Computed values

Calculations on RuBiSrO6 (space group P312) with HSE06 yield a maximum atomic magnetic moment μ_max of 1.59 μ_B, a μ_0M_s of 0.00 T and an energy of the lowest non-ferromagnetic order relative to the ferromagnetic state of -31 meV per magnetic atom.
Calculations on LiBSe2O8 (space group P-4) with HSE06 yield a computed bandgap energy of 6.05 eV.
Calculations on TaZrN3 (space group Cm) with r2SCAN yield a cell volume per atom of 11.6 Å^3/atom.
Calculations on AgPt3Ti2 (space group P4/mmm) with r2SCAN yield a cell volume per atom of 15.8 Å^3/atom.
Calculations on Be2Rh3Li14H11 (space group I4mm) with r2SCAN yield an incompressibility of 48 GPa.
Calculations on InNiPt2 (space group I4/mmm) with r2SCAN yield a maximum atomic magnetic moment μ_max of 0.90 μ_B, a μ_0M_s of 0.00 T, an absolute spin polarisation at the Fermi level of 0.00 % and an energy of the lowest non-ferromagnetic order relative to the ferromagnetic state of -17 meV per magnetic atom.
With DD-r2SCANH with spin-orbit coupling, we obtain for BaO (space group P42/mmc) a computed bandgap energy of 3.74 eV. Measurements on BaO (phase not stated) find a band gap of 3.98 eV (2 K, direct, at X).
Calculations on Cr4Ti5 (space group P-3m1) with r2SCAN yield a shear modulus of 68 GPa and a Young's modulus of elasticity of 166 GPa.
Calculations on NiHgNa4O3 (space group P4/mmm) with r2SCAN yield an incompressibility of 46 GPa.
Calculations on Ga2ZnSiS6 (space group C2) (non-spin-polarized) with r2SCAN+rVV10 yield a cell volume per atom of 21.1 Å^3/atom.
With r2SCAN+rVV10, we obtain for ZrPd2BiS6 (space group P-1) a cell volume per atom of 23.0 Å^3/atom.
With r2SCAN+DMFT at 600 K with a fixed double counting, paramagnetic, we obtain for Ti3SnN (space group Pm-3m) (double counting: fixed, bands: r2scan, kelvin: 600) a DMFT gap in the paramagnetic phase of 0.0 eV, a DMFT mass enhancement of 1.45, a Sommerfeld parameter γ per f.u. in dynamical mean-field theory (DMFT) of 41.3 mJ/(mol K²) and a maximum persistent local moment μ_loc (one Cartesian component, paramagnetic DMFT) of 0.42 μ_B.
With r2SCAN, we obtain for MnAg2CO2F6 (space group P-1) a cell volume per atom of 15.4 Å^3/atom.
With r2SCAN, we obtain for nine-layer rhombohedral RuBaO3 a formation enthalpy of -2.04 eV per atom.
Calculations on YCoB2O6 (space group C2/c) with r2SCAN+U yield a crystallographic density Dx of 5.12 g cm⁻³ and an energy relative to competing phases of 61 meV per atom.
With HSE06, we obtain for ScLiO2 (space group I41/amd) a computed bandgap energy of 5.76 eV.